Calculated properties

Within PBEsol, a (001) film of ThN (about 13 Å thick) is found to have a lattice constant a of 3.623 Å, a mean distance to the nearest neighbour of 2.494 Å and a height between the outermost atoms of 10.17 Å.
Within r2SCAN, Ge_Cu in cubic Cu2O (cuprous oxide) in No. 224 (6.25% Ge) is found to have a lattice constant a of 4.291 Å, a mean distance from the doped site to its 2 nearest neighbours of 2.145 Å and a change in volume per atom of 2.004 %.
Within r2SCAN, Ga substituting for Si in Sr2AgGeSi2 in Fmmm (1 in 8) is found to have a lattice constant a of 8.584 Å, a lattice constant b of 9.221 Å, a lattice constant c of 14.85 Å, a mean distance from the doped site to its 3 nearest neighbours of 2.468 Å and a change in volume per atom of 0.559 %.
Within r2SCAN, tetragonal Ca4ZrPd5 in No. 123 is found to have a lattice constant a of 3.429 Å, a lattice constant c of 17.89 Å, a density of 6.186 g/cm³, a mean distance to the nearest neighbour of 2.961 Å and a shortest distance between two atoms of 2.820 Å.
Al_Mg in cubic magnesium germanide (1 in 32) was studied in r2SCAN, where its lattice constant a equals 6.352 Å, its mean distance from the doped site to its 4 nearest neighbours equals 2.662 Å and its change in volume per atom equals -0.690 %.
Within r2SCAN, Au_Mo in β-molybdenum monoboride (7.14% Au) is found to have a lattice constant a of 3.177 Å, a lattice constant b of 8.510 Å, a lattice constant c of 3.082 Å, a mean distance from the doped site to its 7 nearest neighbours of 2.428 Å and a change in volume per atom of 1.130 %.
monoclinic Y4ScSe7 in No. 8 was studied in r2SCAN, where its lattice constant a equals 13.17 Å, its lattice constant b equals 3.932 Å and its lattice constant c equals 12.05 Å.
Within r2SCAN, La2Au6Al in P-3m1 is found to have a lattice constant a of 6.361 Å, a lattice constant c of 5.568 Å, a density of 12.65 g/cm³, a mean distance to the nearest neighbour of 2.734 Å and a shortest distance between two atoms of 2.610 Å.
Within HSE06, Bi_Ag in alpha-silver gallium oxide in No. 166 (1 in 13) is found to have a lattice constant a of 3.000 Å, a lattice constant c of 18.76 Å, a mean distance from the doped site to its 2 nearest neighbours of 2.271 Å and a change in volume per atom of 1.235 %.
cubic Ni2As in No. 225 was studied in r2SCAN, where its lattice constant a equals 5.421 Å.
Within r2SCAN, orthorhombic IrPd in No. 70 is found to have a lattice constant a of 5.469 Å, a lattice constant b of 5.472 Å, a lattice constant c of 7.703 Å, a density of 17.21 g/cm³, a mean distance to the nearest neighbour of 2.729 Å and a mean distance from Pd to its 12 nearest neighbours of 2.731 Å.
monoclinic CaMg8Rh4 in No. 12 was studied in r2SCAN, where its lattice constant a equals 10.79 Å, its lattice constant b equals 9.114 Å and its lattice constant c equals 5.774 Å.